## cubic Laves phase Al2Tm
DFT-r2SCAN results
shear modulus of elasticity: 70.7 GPa
modulus of elasticity in tension: 168 GPa
Poisson's ratio ν: 0.19
ρ_calc: 6.35 g cm⁻³
hydrostatic bulk modulus: 89.9 GPa
universal anisotropy factor A_U: 0.05
experiment: density 6.286 g/cm³ (X-ray density)